First-principles data

* YSc2RhAl3Si2 (space group Amm2), neutral Sc vacancy, 36-atom cell, from the pure elements: HSE06 hybrid DFT (remark: doubtful: it includes the strain energy of another functional's geometry) formation energy 3.34 eV
* orthorhombic Hf-Co-Cu-Au compound Hf3Co2Cu2Au (space group Ama2, No. 40): PET-OMat-S (machine-learned potential) shear modulus (Hill average) 52.04 GPa, Young's modulus (Hill average) 139.2 GPa, highest zone-centre vibration of the computed cell 216.8 cm⁻¹, energy of mixing from Hf3Co2Au3 and Hf3Co2Cu3 in the P-62m structure -9.604 meV/atom, Poisson's ratio (Hill average) 0.338, longitudinal speed of sound in a polycrystal 4.091 km/s
* trigonal Ra2SrPo3 (space group P-3m1, No. 164), (10-10) face, 4.4 Å film: HISS calculated smallest direct gap 0.773 eV
* triclinic Ti10ON (space group P-1, No. 2): r2SCAN meta-GGA volume 15.0 Å³/atom
* orthorhombic Pd-Al compound PdAl3 (space group Pnma, No. 62), (100) face, 16.8 Å film: GGA-PBEsol calculated band gap 0.00 eV
* tetragonal rubidium chloride RbCl2 (space group I4/mmm, No. 139): HSE06 hybrid DFT calculated smallest direct gap 4.250 eV
* hexagonal barium iridium oxide Ba2IrO6 (space group P6_3mc, No. 186), neutral barium vacancy (site 1 of 2), 54-atom cell: GGA-PBEsol density of states within about 0.4 eV of the Fermi level 0.546 states/eV per atom
* La4RhPd (space group P4/mcc): r2SCAN meta-GGA density of states within about 0.4 eV of the Fermi level 1.083 states/eV per atom
* monoclinic thallium zinc chloride TlZnCl3 (space group Cc, No. 9), neutral chlorine vacancy (site 2 of 3), 30-atom cell: BEEF-vdW net spin moment of the cell 0.999 μB, largest spin moment on one atom 0.206 μB
* zirconium boride ZrB2, (10-11) slab, about 13 Å thick, with Ta for the outermost Zr: r2SCAN meta-GGA work function 4.52 eV
* cubic scandium indium nitride Sc6In2N (space group Fm-3m, No. 225), neutral scandium vacancy, 36-atom cell: r2SCAN meta-GGA mean outward shift of the defect site's first shell of neighbours 0.127 Å, largest shift of a host atom 0.127 Å
* monoclinic V-Al compound V5Al2 (space group C2/m, No. 12), (001) face, 19.9 Å film: HSE06 hybrid DFT density of states within about 0.2 eV of the Fermi level 0.643 states/eV per atom
* trigonal manganese gallium selenide Mn2Ga2Se5 (space group P-3m1, No. 164): MS0 (remark: not the ground state) density of states within about 0.2 eV of the Fermi level 0.066 states/eV per atom, largest spin moment on one atom 4.458 μB
* monoclinic InGa5Te4S2 (space group Cm, No. 8), freestanding sheet, 3 layers: PBEsol+D3(BJ) calculated band gap 1.06 eV
* trigonal Sr-Ni compound Sr2Ni3 (space group P-3m1, No. 164), (10-10) face, 3.5 Å film: TM calculated band gap 0.00 eV
* AgTl2VCl6, (10-10) film, about 12 Å thick (on the ordered crystal's own axes), with Br for the outermost Cl: r2SCAN meta-GGA net magnetic moment 0.20 μB/atom
* orthorhombic HfGeO4 (space group Cmmm, No. 65), (010) face, 6.6 Å film: r2SCAN meta-GGA mean distance to the nearest neighbour 1.898 Å, distance between the film's outermost nuclei 6.068 Å, shortest distance between two atoms 1.823 Å
* In2AlNP2 (space group Imm2), (010) surface, 9.8 Å film: HLE16 ionization energy 5.74 eV
* PtPdSi2 (space group P21/m): r2SCAN meta-GGA formation energy -0.62 eV/atom
* WMo2Al (space group Fm-3m), neutral Mo-on-Al antisite, 32-atom cell: r2SCAN meta-GGA density of states within about 0.4 eV of the Fermi level 0.827 states/eV per atom
* monoclinic potassium sodium indium bromide K2NaInBr4 (space group P2/m, No. 10): HLE17 calculated widest gap near the Fermi level 4.096 eV, calculated gap between filled and empty levels 4.096 eV
* triclinic Ni-Pd-Sn compound Ni2PdSn4 (space group P1, No. 1): MACE-MPA-0 (machine-learned potential) transverse speed of sound in a polycrystal 2.127 km/s, elastic Debye temperature 264.4 K
* monoclinic calcium cobalt fluoride CaCoF5 (space group C2/c, No. 15), strontium atom occupying a calcium lattice site, 1 in 4: LDA+U (remark: not the ground state) net spin moment of the cell 16 μB, largest spin moment on one atom 3.194 μB
* tetragonal palladium platinum germanide PdPtGe (space group P4/nmm, No. 129), (100) face, 7.7 Å film: r²SCAN+SOC density of states within about 0.2 eV of the Fermi level 0.396 states/eV per atom